Simulation summary

| Compound | Symmetry | Method | E<sub>f</sub> [eV per atom] |
|---|---|---|---|
| Sb₂SSeTe | R3m | r2SCAN+D3(BJ) | -0.19 |